1. gaseous GaCl3(NHMe2), name: trichloro(dimethylamine)gallium: G0W0@ωB97X-D3(BJ)//ωB97X-D3(BJ) (remark: not checked against measurements) binding energy of the occupied level numbered 14 from the HOMO, degenerate sets counted once 24.1 eV, binding energy of the occupied level numbered 15 from the HOMO, degenerate sets counted once 24.3 eV, binding energy of the occupied level numbered 16 from the HOMO, degenerate sets counted once 24.7 eV, binding energy of the occupied level numbered 17 from the HOMO, degenerate sets counted once 27.0 eV, binding energy of the occupied level numbered 18 from the HOMO, degenerate sets counted once 27.1 eV, binding energy of the occupied level numbered 19 from the HOMO, degenerate sets counted once 30.5 eV
2. gaseous InMe3(NHMe2), name: (dimethylamine)trimethylindium: G0W0@ωB97X-D3(BJ)//ωB97X-D3(BJ) (remark: not checked against measurements) binding energy of the occupied level numbered 14 from the HOMO, degenerate sets counted once 23.8 eV, binding energy of the occupied level numbered 15 from the HOMO, degenerate sets counted once 29.3 eV
3. gaseous ZnMePh, name: methyl(phenyl)zinc: G0W0@ωB97X-D3(BJ)//ωB97X-D3(BJ) (remark: not checked against measurements) binding energy of the occupied level numbered 14 from the HOMO, degenerate sets counted once 17.1 eV, binding energy of the occupied level numbered 15 from the HOMO, degenerate sets counted once 19.2 eV, binding energy of the occupied level numbered 16 from the HOMO, degenerate sets counted once 21.7 eV, binding energy of the occupied level numbered 17 from the HOMO, degenerate sets counted once 23.2 eV, binding energy of the occupied level numbered 18 from the HOMO, degenerate sets counted once 26.0 eV
4. gaseous MgCl(OtBu), name: (tert-butoxo)chloromagnesium: G0W0@ωB97X-D3(BJ)//ωB97X-D3(BJ) (remark: not checked against measurements) binding energy of the occupied level numbered 14 from the HOMO, degenerate sets counted once 29.7 eV